Simulation summary

| Formula | System | Theory | Remark | Initial-state chemical shift of the O 1s binding energy from its mean in the defect-free film [eV] | Defect-induced initial-state shift in the O 1s binding energy of the same atom [eV] |
|---|---|---|---|---|---|
| a-InGaZnO4 (low density, 5.53 g/cc) | O atom (bonded to 2 In and 1 Zn; 3.34 Å from the defect) at interstitial H (charge -1; as H on metal; nearest metals Zn at 1.7 Å, In at 1.9 Å, Zn at 2.9 Å, In at 2.9 Å and In at 3.4 Å) | DFT (r2SCAN) | not checked against measurements; a learned potential made the glass; usually not the lowest form at this charge; without the cell's charged background, about 0.2 eV higher per unit of positive charge; with the core hole its sign may differ | -0.45 | -0.23 |